First-principles data

At the GGA-PBEsol level, the (010) face of EuH2 (Pnma) (5.4 Å thick film) shows a max. atomic spin moment m_s of 6.651 Bohr magnetons. At the LDA level, Ga4ZnLiCo6 (I4/mmm) shows a V/N of 11.0 Å3/atom. At the HSE level, PtNi4Pd4 (I4/mmm) shows a formation enthalpy of -0.20 eV/atom. According to GGA-PBEsol, a neutral Te vacancy defect (v_Te) in ordered Mg0.5Hg0.5Te (P-4m2) (32 atoms per supercell, pure elements as reference) has an E_form of 2.15 eV. According to HISS, a Se dopant on a S site (Se_S) in HgAg2GeSTe3 (Cm) (1 in every 4 substituted) has a computed largest energy gap near the Fermi level of 0.818 eV and a computed occupied-unoccupied gap of 0.818 eV. According to vdW-DF2, Ta substituting for Pt in FePt2Ni (P4/mmm) (1 in 16) has a N(E) within ~0.4 eV of E_F of 1.023 states/eV per atom, a spin polarisation in the vicinity of the Fermi level of -44.70 %, a total spin magnetic moment of the cell of 31.41 Bohr magnetons and a max. atomic spin moment m_s of 2.895 Bohr magnetons. At the GGA-PBEsol level, the (100) face of CuAuYSi2 (I-4m2) (10.1 Å thick film) shows a N(E) within ~0.2 eV of E_F of 0.403 states/eV per atom. At the r²SCAN+rVV10 level, a neutral Si-on-Pt antisite (site 2 of 3) in Ca2MgPt4Si3 (P-4m2) (30-atom cell, from the pure elements) (remark: doubtful: it includes the strain energy of another functional's geometry) shows an E_form of 1.71 eV. According to GGA-PBEsol, a Si dopant on a P site (Si_P) in BaAs2P (C2/m) (1 in every 8 substituted) has a ΔE_sub of 0.79 eV. According to GGA-PBEsol, NaAgF2 (R-3m) has a bulk modulus K of 39 GPa. According to r²SCAN+rVV10, a Nb dopant on a Mo site (Nb_Mo) in MoOCl4 (I4) (1 in every 4 substituted) has a computed largest energy gap near the Fermi level of 1.407 eV and a computed occupied-unoccupied gap of 0.000 eV. According to GGA-PBEsol, a (100)-cut slab of BiAu2Pd2 (thickness ≈ 14 Å, indices referred to the ordered cell, Cu substituted for the outermost Au) has a mean nearest-neighbour distance of 2.672 Å, a thickness d from the bottommost to the topmost atom of 12.56 Å and a distance from a substituted site to the nearest host atom in the film of 2.503 Å.